## pristine (0001) facet of β-phase Si3N4, surface Si atom (bonded to 3 N, and to F of the adsorbate; 0.2 Å below the adsorbate-free surface's top heavy atom) beside reacted hexafluorobutadiene (split into C2F3 (on N and Si), C2F2 (on N and Si) and F (on Si)), at a coverage of 0.67/nm²
r2SCAN ΔSCF on r2SCAN+rVV10 geometries results
remark: its lab check passed, but had no case like this; the surface is metastable, as it has a lower form; other products may be lower
EB(Si 2p3/2) (adsorbate-free surface E_vac = 0, calibrated to one experimental line): 107.87 eV
ΔBE(Si 2p3/2) vs. the substrate peak: 1.06 eV
Si 2p3/2 CLS in the initial-state approximation, relative to the substrate peak: 0.72 eV
screening component of the substrate-referenced silicon 2p3/2 binding-energy shift: 0.34 eV

## Si(100)-p(2×2) (clean, buckled dimers), surface Si atom (bonded to 3 Si, and to Cl and Mo of the adsorbate; 0.4 Å below the adsorbate-free surface's top heavy atom) beside reacted MoCl5 (split into Cl3Mo (on Si) and 2 × Cl (on Si)), at a coverage of 0.85/nm²
PBEsol ΔSCF on r2SCAN+rVV10 geometries results
remark: its lab check passed, but had no case like this; other products may be lower
EB(Si 2p3/2) (adsorbate-free surface E_vac = 0, calibrated to one experimental line): 104.88 eV
ΔBE(Si 2p3/2) vs. the substrate peak: 0.53 eV